Hf4GeSn3 [P-43m] | PBEsol | frequency of the lowest Γ-point optical mode (negative values denote imaginary frequencies) -32.65 cm⁻¹
NaLiMgTe2 [P3m1] | PBEsol | frequency of the lowest Γ-point optical mode (negative values denote imaginary frequencies) 57.51 cm⁻¹ | direction-averaged optical dielectric constant 5.509 | zero-frequency electronic refractive index (directional average) 2.347
ordered Sc0.5In0.5N [Pmmn, No. 59] | PBEsol | volume 11.8 Å³ per atom
AgTaSe3 [Cmcm, No. 63] | HSE06 | heat of formation -0.64 eV atom⁻¹
RbSiH2 [C2, No. 5] | BEEF-vdW | heat of formation -0.12 eV atom⁻¹
CdHg4SeTe4 [R3m, No. 160], under biaxial strain of +4.5% in the (11-20) plane, other dimensions fixed | HSE12s | computed band gap 0.00 eV
MgHfIrZn [F-43m, No. 216], lattice parameters set to MgTiIrZn values | rVV10 | computed band gap 0.00 eV
YNbO4 (yttrium orthoniobate) [F-43m, No. 216] | r2SCAN+D3(BJ) | static εr 4.0
Eu4SSe2Te [Cmmm, No. 65] | SevenNet-0 (machine-learned potential) (remark: without LO-TO splitting) | top zone-centre optical mode 174 cm⁻¹
TiNb2Pt [P4_2/mmc, No. 131] | r2SCAN | near-Fermi-level density of states (DOS, window half-width ≈ 0.2 eV) 0.663 states/eV per atom
HgMg3Te3Se [R3m] | r2SCAN | hole conductivity effective mass (directional harmonic mean) 0.346 m_e | maximum phonon frequency at Γ (simulation cell) 287.5 cm⁻¹ | ΔH_mix relative to HgMg3Se4 (P-43m) and HgMg3Te4 (P-43m) 9.691 meV atom⁻¹
KLaSrF6 [P3, No. 143] | HSE06 | bulk modulus B0 56 GPa
V2W [P-3m1, No. 164] | PBEsol | near-Fermi-level density of states (DOS, window half-width ≈ 0.4 eV) 1.156 states/eV per atom
SiBiSe3 [P-31m, No. 162], lattice parameters set to SiBiTe3 values | vdW-DF3-opt2 | computed band gap 0.51 eV
Ag2In [C2/c, No. 15] | r2SCAN | heat of formation -0.05 eV atom⁻¹
LiCuTe [F-43m] | PBEsol | computed band gap 1.06 eV
K2CdSiTe4 [I-42m, No. 121] | PET-MAD-S 1.6 (machine-learned potential) | frequency of the lowest Γ-point optical mode (negative values denote imaginary frequencies) 45.18 cm⁻¹
HfGeO4 (hafnium germanate) [Pmn2_1, No. 31], lattice parameters set to HfZrO4 values | DSH | computed direct band gap 3.446 eV
Sn3InO [Pm-3m, No. 221], +2% (001) biaxial strain | PBEsol (remark: without LO-TO splitting) | top zone-centre optical mode 89 cm⁻¹
Zr2Sn2PtS10 [P-3m1, No. 164] | rVV10 | volume 22.5 Å³ per atom
Ba4SbCl5 [Immm, No. 71] | r2SCANh | computed band gap 2.05 eV
Ca3N2 (tricalcium dinitride) [P6_3/mmc, No. 194] | r2SCAN | VRH shear modulus G 32.73 GPa | E_Hill 85.27 GPa | elastic stiffness constant C11 117.5 GPa | elastic stiffness constant C12 70.95 GPa | elastic stiffness constant C13 43.03 GPa
YBO3 (yttrium orthoborate) [P2_1/m, No. 11] | PBEsol | mean distance d_avg of the 12 nearest atoms from the Y site 2.560 Å
Bi12SnO20 [I23, No. 197], -3.6% [111] uniaxial strain, lateral dimensions fixed | r2SCAN | computed direct band gap 3.184 eV